First-principles data

1. alpha-Al2O3 (space group R-3c), Ge on Al's site next to Ge on Al's site, in its lowest form at each charge: HSE06 (remark: not checked against measurements) lowest eigenvalue of the elastic dipole tensor in charge state 0 (positive for lattice expansion) 16.2 eV, intermediate principal elastic dipole component, charge 0 (sign convention: positive = expansive) 23.3 eV, largest principal value of the elastic dipole tensor in charge state 0 (positive for lattice expansion) 23.3 eV
2. α-quartz SiO2 (space group P3221), Al on Si's site next to As on Si's site, in its lowest form at each charge: DD-r2SCAN (remark: the supercell may bias an open shell's anisotropy; not checked against measurements) P_min (q = +1, EF at VBM), lowest principal value of the elastic dipole tensor Pij (P > 0 for expansion) -0.9 eV, intermediate principal component of the defect elastic dipole in charge state +1, Fermi energy at the valence-band maximum, positive for a defect that expands the host -0.1 eV, P_max(q = +1, EF = E_VBM), largest eigenvalue of the elastic dipole tensor (positive = expansion) 2.7 eV